DFT results

1. [TiF3(OH)(H2O)2]⁻(aq), octahedrally coordinated, doublet spin state: B3LYP-D4/C-PCM with 12 explicit outer waters mean bond length ⟨Ti–F⟩ 1.945 Å, d_avg(Ti–OH) 1.995 Å, Ti–water bond distance (avg.) 2.254 Å, count of donated hydrogen bonds to outer-sphere water 5, count of accepted hydrogen bonds from outer-sphere water 6